First-principles data

* freestanding (101)-oriented ZrO2 thin film 8 cation layers thick, cut from the ferroelectric orthorhombic Pca2_1 phase, polar axis c, at +3% biaxial strain, bare: r2SCAN+rVV10 (remark: not checked against measurements; includes the effect of the field from its faces' net charge; it may have no barrier to the lower form; only metastable) half the slab's total excess 2D stress along the 5.21 Å lattice vector (tensile positive) -5.39 N/m, surface excess stress per side of the slab, at right angles to the 5.21 Å cell axis (negative if compressive) -1.30 N/m, absolute off-diagonal in-plane component of the excess stress tensor per face, with one axis along the 5.21 Å cell edge 0.34 N/m
* free-standing Hf0.5Zr0.5O2 slab (parent phase: monoclinic P21/c, orientation: (-101), cation layers: 3), Hf and Zr in alternate planes, bare: r2SCAN+rVV10 (remark: not checked against measurements; the film left that phase as it relaxed, and what it became depends on the search) half the slab's total excess 2D stress along the 5.21 Å lattice vector (tensile positive) -2.65 N/m, surface excess stress per side of the slab, at right angles to the 5.21 Å cell axis (negative if compressive) 2.85 N/m, absolute off-diagonal in-plane component of the excess stress tensor per face, with one axis along the 5.21 Å cell edge 0.09 N/m